Simulation summary

FePtCu2 [I-4m2], (100) surface plane, 7.4 Å film | HSE03 | calculated band gap 0.00 eV